Calculated properties

PBEsol predicts that trigonal YAgTe2 (space group P-3m1, no. 164) has an elastic constant C44 of 23.20 GPa, a highest zone-centre vibration of the computed cell of 178.3 cm⁻¹, a Poisson's ratio (Hill average) of 0.326, a longitudinal speed of sound in a polycrystal of 3.584 km/s, a transverse speed of sound in a polycrystal of 1.821 km/s and an elastic Debye temperature of 201.8 K.